Simulation summary

Ca₄LiMnO₁₂Os₂ in P2₁/c was studied in r2SCAN+U, where its net moment equals 0.0 μB per atom.

Cu₂LiS₄Sb in P4̄2m was studied in DFT-HSE06, where its net moment equals 0.0 μB per atom.

Al₃B₄Be₅ in P4̄m2 was studied in DFT-PBE, where its net moment equals 0.0 μB per atom.

Within DFT-r2SCAN, ordered Ga₀.₅Al₀.₅VO₄ in C2 is found to have a net moment of 0.0 μB per atom.

CuFeKS₂ in I4̄m2 was studied in DFT-r2SCAN, where its net moment equals 0.0 μB per atom.

elpasolite Cs2NaScBr6 in Fm-3m was studied in r2SCAN+rVV10, where its net moment equals 0.0 μB per atom.

Within r2SCAN+U, NaCoMn2O6 in Cm is found to have a net moment of 0.6 μB per atom.

Within DFT-PBE, ordered Na₀.₅Li₀.₅BeF₃ in C2/c is found to have a net moment of 0.0 μB per atom.

Within DFT-r2SCAN, ReSb₄Ta₄ in I4/m is found to have a net moment of 0.0 μB per atom.

Within r2SCAN+U, MnSO3·H2O in C2 is found to have a net moment of 0.0 μB per atom.

Within r2SCAN+U, AlMnO₄V in Imma is found to have a net moment of 0.0 μB per atom.

CsVF4 in P4/mmm was studied in DFT-HSE06, where its net moment equals 0.0 μB per atom.

I₃RuY₃ in P2₁/m was studied in DFT-r2SCAN, where its net moment equals 0.0 μB per atom.

Br₂H₂Pb₃S₃ in Cm was studied in r2SCAN+rVV10, where its net moment equals 0.0 μB per atom.

Within r2SCAN+U, Ag6V2F9 in P-1 (remark: the magnetic order is undecided) is found to have a net moment of 0.2 μB per atom.

Within DFT-r2SCAN, BaSr(O2)2 in I-42d is found to have a net moment of 0.0 μB per atom.

β-GaO(OH) in Pmn21 was studied in DFT-r2SCAN, where its net moment equals 0.0 μB per atom.

Within DFT-r2SCAN, CFePd₆ in R3̄ is found to have a net moment of 0.5 μB per atom.

Within r2SCAN+rVV10, Gd₂GeI₂ in P3̄m1 is found to have a net moment of 0.0 μB per atom.

Within HSEsol, Br₂ISc₂ in C2/m is found to have a net moment of 0.0 μB per atom.

CsSrBr3 in P4/mbm was studied in DFT-HSE06, where its net moment equals 0.0 μB per atom.

F₆In₂Zr in I4₁ was studied in DFT-PBE, where its net moment equals 0.0 μB per atom.

Within DFT-r2SCAN, Pb2NiOsO6 in P21/c (remark: the magnetic order is undecided) is found to have a net moment of 0.0 μB per atom.

B₃Ir₂Mn in P6̄2m was studied in DFT-r2SCAN, where its net moment equals 0.2 μB per atom.

Be₃C₆Lu₂Si₃ in P31m was studied in DFT-r2SCAN, where its net moment equals 0.0 μB per atom.

Within DFT-r2SCAN, LaVO₃ (lanthanum vanadite) in Imma is found to have a net moment of 0.0 μB per atom.

As measured, Fe2MoO4 (inverse spinel, Fd-3m) has a saturation moment per atom of 0.0257 μB (0 K). Fe2MoO4 in Pma2 was studied in DFT-r2SCAN, where its net moment equals 0.0 μB per atom.

F₇Fe₂Tl in P2₁ was studied in r2SCAN+U, where its net moment equals 0.0 μB per atom.

Within HSEsol, thallium indium disulfide-III is found to have a net moment of 0.0 μB per atom.

C₄LaNi₂Y in Amm2 was studied in DFT-r2SCAN, where its net moment equals 0.0 μB per atom.

MgAgSb (magnesium silver antimonide) in Cmcm was studied in DFT-r2SCAN, where its net moment equals 0.0 μB per atom.

Within DFT-r2SCAN, CsF₅Hf in P4/m is found to have a net moment of 0.0 μB per atom.